With ωB97X-D3(BJ), we obtain for the encounter complex in the gas-phase protolytic reaction of Ta(CH₃)₂Cl₃ with HCl yielding Ta(CH₃)Cl₄ and CH₄ (S = 0) a scissile Ta–C bond distance of 2.13 Å, a Mayer bond index of the Ta-C bond that the reaction cleaves of 1.13, a scissile H–Cl bond distance of 1.29 Å, a Mayer bond index of the H-Cl bond that the reaction cleaves of 0.95, a Ta-Cl bond distance (bond that forms during the reaction) of 4.39 Å and a Mayer bond order of the new Ta–Cl bond made by the reaction of 0.03.